Within PBE, the neutral Ge vacancy (V_Ge) (site 5 of 5) in SiGe₅N₈ [Cc] (periodic cell with 28 atoms) is found to have a net spin moment of the cell of 4 μB and a largest spin moment on one atom of 1.033 μB. Within revPBE, N incorporated on the O sublattice (N_O) in cubic SrTiO₃ (N doping level: 16.7%) is found to have a net spin moment of the cell of 1 μB and a largest spin moment on one atom of 0.719 μB. Ge incorporated on the Sc sublattice (Ge_Sc) in gallium scandium aluminum oxide (GaScAl₂O₆) [R3] (site fraction 1/4) was studied in PBEsol, where its net spin moment of the cell equals 0.977 μB and its largest spin moment on one atom equals 0.307 μB. Within PBE, Cl incorporated on the S sublattice (Cl_S) (site 2 of 3) in wurtz-stannite Li₂CdSnS₄ (site fraction 1/16) is found to have a net spin moment of the cell of 1 μB and a largest spin moment on one atom of 0.189 μB.